{"compound": "ZB gallium arsenide", "system": "gallium on the arsenic site complexed with gallium on the arsenic site, charge 0, spin 1, about Cs symmetry, nucleus: As with 4 Ga at 2.45 to 2.48 Å, 3.92 Å from the atom with the most spin, mean of 2 alike", "method": "HSE", "remark": "the ground state is unsure", "CQ(⁷⁵As) [MHz]": 9.23, "nuclear quadrupole coupling asymmetry η": 0.80, "spin density integrated over the atom's Voronoi cell [electrons]": 0.037, "s-projected spin magnetization within the atom's PAW sphere [electrons]": 0.002, "integrated p spin density inside the atomic PAW sphere [electrons]": 0.020}